[r2SCAN on r2SCAN+rVV10 geometries] α-cristobalite SiO2(101) with 4.9 Q³ silanols/nm², C atom (in C4H11NSi; bonded to 2 H and Si) of the adsorbed product of the step O-SiMe2(NMe2)* + H → O-SiMe(NMe2)(CH2)* + H2 (earlier: SiMe2(NMe2)2 binds at O-H and loses NMe2 as HNMe2), θ = 0.61 nm⁻² (remark: the product may have lower forms; less sure, as electrons probably drifted into a level that the hole pulls down): Bader charge on core-ionised C, counting the hole's positive charge = -1.17 e, m_spin at the C site (core hole present) = 0.51 μ_B, Bader electrons gained by the adsorbate upon core-hole creation (overestimates the charge transfer) = 0.16